According to ωB97M-V/SMD//B3LYP-D4 with no outer waters, aqueous-phase [SnF(H2O)3]+ (distorted seesaw, singlet) has an E_HOMO of -10.162 eV, an ε_LUMO (orbital may be diffuse) of 0.566 eV, a Gibbs energy of solvation in a continuum solvent of -357.5 kJ/mol and a dipole moment relative to the centre of mass of 11.25 D.

At the ωB97M-V/SMD//B3LYP-D4 with no outer waters level, the monoanion [ReO3(O2)]⁻ in water solution (roughly trigonal bipyramidal, singlet, ligand bound by 2 O; ligand, in any protonation state: peroxide) shows an E_HOMO of -9.936 eV, an ε_LUMO (orbital may be diffuse) of 0.076 eV, a Gibbs energy of solvation in a continuum solvent of -238.6 kJ/mol and a dipole moment relative to the centre of mass of 0.86 D.

At the ωB97M-V/SMD//B3LYP-D4 with no outer waters level, aqueous [CoF(OH)(H2O)4]⁺ (octahedral, singlet) shows an E_HOMO of -10.507 eV, an ε_LUMO (orbital may be diffuse) of -0.244 eV, a Gibbs energy of solvation in a continuum solvent of -343.4 kJ/mol and a dipole moment relative to the centre of mass of 4.84 D.

According to ωB97M-V/SMD//B3LYP-D4 with no outer waters, the aqueous [Hf(C4H4O6)(H2O)6]²⁺ ion (square antiprismatic, singlet, ligand bound by 1 alcohol O and 1 carboxyl O, protonated at alcohol O and carboxyl O; ligand, in any protonation state: L-tartrate) has an E_HOMO of -10.123 eV, an ε_LUMO (orbital may be diffuse) of 0.331 eV, a Gibbs energy of solvation in a continuum solvent of -1112.1 kJ/mol and a dipole moment relative to the centre of mass of 29.19 D.

At the ωB97M-V/SMD//B3LYP-D4 with no outer waters level, aqueous [Al(C3H6NO3)(H2O)4]²⁺ (octahedral, singlet, ligand bound by 1 amine N and 1 carboxyl O, protonated at alcohol O; ligand, in any protonation state: L-serinate) shows an E_HOMO of -10.559 eV, an ε_LUMO (orbital may be diffuse) of 0.351 eV, a Gibbs energy of solvation in a continuum solvent of -997.8 kJ/mol and a dipole moment relative to the centre of mass of 20.91 D.

According to ωB97M-V/SMD//B3LYP-D4 with no outer waters, [Ge(C2H2O3)(OH)2(H2O)] in water (trigonal bipyramidal, singlet, ligand bound by 1 alcohol O and 1 carboxyl O; ligand, in any protonation state: glycolate) has an E_HOMO of -10.377 eV, an ε_LUMO (orbital may be diffuse) of 0.515 eV, a Gibbs energy of solvation in a continuum solvent of -168.1 kJ/mol and an electric dipole moment of 15.98 D.

At the ωB97M-V/SMD//B3LYP-D4 with no outer waters level, [FeCl2(H2O)4] in water (OC-6 geometry, quintet) shows an E_HOMO of -8.478 eV, an ε_LUMO (orbital may be diffuse) of 0.485 eV, a Gibbs energy of solvation in a continuum solvent of -135.9 kJ/mol and an electric dipole moment of 6.14 D.

At the ωB97M-V/SMD//B3LYP-D4 with no outer waters level, the aqueous [Zn(SO4)2(H2O)4]²⁻ ion (octahedral, singlet, ligand bound by 2 sulfuryl O; ligand, in any protonation state: sulfate) shows an E_HOMO of -9.779 eV, an ε_LUMO (orbital may be diffuse) of 0.729 eV, a Gibbs energy of solvation in a continuum solvent of -796.3 kJ/mol and a dipole moment relative to the centre of mass of 0.03 D.

According to ωB97M-V/SMD//B3LYP-D4 with no outer waters, [Sn(C2H3O2)(OH)3(H2O)2] in water (distorted octahedral, singlet, ligand bound by 1 carboxyl O; ligand, in any protonation state: acetate) has an E_HOMO of -10.749 eV, an ε_LUMO (orbital may be diffuse) of 0.254 eV, a Gibbs energy of solvation in a continuum solvent of -141.6 kJ/mol and an electric dipole moment of 6.07 D.

According to ωB97M-V/SMD//B3LYP-D4 with no outer waters, aqueous-phase [Pt(OH)3(H2O)3]+ (octahedral coordination, spin singlet) has an E_HOMO of -10.622 eV, an ε_LUMO (orbital may be diffuse) of -0.061 eV, a Gibbs energy of solvation in a continuum solvent of -363.9 kJ/mol and a dipole moment relative to the centre of mass of 7.18 D.

At the ωB97M-V/SMD//B3LYP-D4 with no outer waters level, aqueous [B(C4H4O6)(OH)2]⁻ (tetrahedral, singlet, ligand bound by 1 alcohol O and 1 carboxyl O, protonated at alcohol O and carboxyl O; ligand, in any protonation state: L-tartrate) shows an E_HOMO of -9.858 eV, an ε_LUMO (orbital may be diffuse) of 0.779 eV, a Gibbs energy of solvation in a continuum solvent of -243.1 kJ/mol and a dipole moment relative to the centre of mass of 5.23 D.

According to ωB97M-V/SMD//B3LYP-D4 with no outer waters, the aqueous [Co(C6H5N3)(H2O)5]²⁺ ion (octahedral, quartet, ligand bound by 1 ring N, protonated at ring N; ligand, in any protonation state: benzotriazole) has an E_HOMO of -9.309 eV, an ε_LUMO (orbital may be diffuse) of 0.078 eV, a Gibbs energy of solvation in a continuum solvent of -794.7 kJ/mol and a dipole moment relative to the centre of mass of 7.58 D.

According to ωB97M-V/SMD//B3LYP-D4 with no outer waters, aqueous [Ni(C4H4O6)(H2O)5] (octahedral, triplet, ligand bound by 1 carboxyl O, protonated at alcohol O ×2; ligand, in any protonation state: L-tartrate) has an E_HOMO of -9.770 eV, an ε_LUMO (orbital may be diffuse) of 0.582 eV, a Gibbs energy of solvation in a continuum solvent of -246.1 kJ/mol and an electric dipole moment of 21.87 D.

According to ωB97M-V/SMD//B3LYP-D4 with no outer waters, the aqueous [Co(C6H4O2)2]²⁻ ion (distorted tetrahedral, quartet, ligand bound by 4 phenolic O; ligand, in any protonation state: catecholate) has an E_HOMO of -7.015 eV, an ε_LUMO (orbital may be diffuse) of 1.014 eV, a Gibbs energy of solvation in a continuum solvent of -694.6 kJ/mol and a dipole moment relative to the centre of mass of 0.06 D.

At the ωB97M-V/SMD//B3LYP-D4 with no outer waters level, the aqueous [FeCl4]²⁻ ion (tetrahedral, quintet) shows an E_HOMO of -7.995 eV, an ε_LUMO (orbital may be diffuse) of 0.859 eV, a Gibbs energy of solvation in a continuum solvent of -698.4 kJ/mol and a dipole moment relative to the centre of mass of 0.02 D.

At the ωB97M-V/SMD//B3LYP-D4 with no outer waters level, [Ga(C6H5O7)(H2O)3] in water (octahedral, singlet, ligand bound by 1 alcohol O and 2 carboxyl O, protonated at carboxyl O; ligand, in any protonation state: citrate) shows an E_HOMO of -9.747 eV, an ε_LUMO (orbital may be diffuse) of 0.455 eV, a Gibbs energy of solvation in a continuum solvent of -358.3 kJ/mol and an electric dipole moment of 25.88 D.

According to ωB97M-V/SMD//B3LYP-D4 with no outer waters, the aqueous [Cu(P2O7)(H2O)4]²⁻ ion (octahedral, doublet, ligand bound by 2 phosphoryl O; ligand, in any protonation state: pyrophosphate) has an E_HOMO of -9.406 eV, an ε_LUMO (orbital may be diffuse) of -0.157 eV, a Gibbs energy of solvation in a continuum solvent of -1017.2 kJ/mol and a dipole moment relative to the centre of mass of 27.59 D.

At the ωB97M-V/SMD//B3LYP-D4 with no outer waters level, aqueous [Cu(C2H3N3)(H2O)2]⁺ (distorted T-shaped, singlet, ligand bound by 1 ring N, protonated at ring N; ligand, in any protonation state: 1,2,4-triazole) shows an E_HOMO of -8.934 eV, an ε_LUMO (orbital may be diffuse) of 0.540 eV, a Gibbs energy of solvation in a continuum solvent of -284.6 kJ/mol and a dipole moment relative to the centre of mass of 7.06 D.

At the ωB97M-V/SMD//B3LYP-D4 with no outer waters level, the aqueous [Zr(OH)2(H2O)6]²⁺ ion (dodecahedral, S = 0) shows an E_HOMO of -11.054 eV, an ε_LUMO (orbital may be diffuse) of 0.344 eV, a Gibbs energy of solvation in a continuum solvent of -979.8 kJ/mol and a dipole moment relative to the centre of mass of 14.17 D.

At the ωB97M-V/SMD//B3LYP-D4 with no outer waters level, aqueous [WO2(C2H3O2)(OH)3]²⁻ (distorted octahedral, singlet, ligand bound by 1 carboxyl O; ligand, in any protonation state: acetate) shows an E_HOMO of -9.807 eV, an ε_LUMO (orbital may be diffuse) of 1.018 eV, a Gibbs energy of solvation in a continuum solvent of -868.0 kJ/mol and a dipole moment relative to the centre of mass of 7.16 D.

According to ωB97M-V/SMD//B3LYP-D4 with no outer waters, the aqueous [HfCl(OH)5]²⁻ ion (octahedral coordination, spin singlet) has an E_HOMO of -9.477 eV, an ε_LUMO (orbital may be diffuse) of 0.827 eV, a Gibbs energy of solvation in a continuum solvent of -860.0 kJ/mol and a dipole moment relative to the centre of mass of 3.76 D.

At the ωB97M-V/SMD//B3LYP-D4 with no outer waters level, the aqueous [PbCl4(H2O)]²⁻ ion (roughly square pyramidal, singlet) shows an E_HOMO of -8.543 eV, an ε_LUMO (orbital may be diffuse) of 0.658 eV, a Gibbs energy of solvation in a continuum solvent of -690.4 kJ/mol and a dipole moment relative to the centre of mass of 6.32 D.

At the ωB97M-V/SMD//B3LYP-D4 with no outer waters level, [Sn(C6H4O2)(OH)2(H2O)2] in water (octahedral, singlet, ligand bound by 2 phenolic O; ligand, in any protonation state: catecholate) shows an E_HOMO of -7.808 eV, an ε_LUMO (orbital may be diffuse) of 0.256 eV, a Gibbs energy of solvation in a continuum solvent of -152.3 kJ/mol and an electric dipole moment of 6.00 D.

At the ωB97M-V/SMD//B3LYP-D4 with no outer waters level, aqueous [HfF(OH)4(H2O)]⁻ (octahedral, singlet) shows an E_HOMO of -10.293 eV, an ε_LUMO (orbital may be diffuse) of 0.745 eV, a Gibbs energy of solvation in a continuum solvent of -375.4 kJ/mol and a dipole moment relative to the centre of mass of 10.73 D.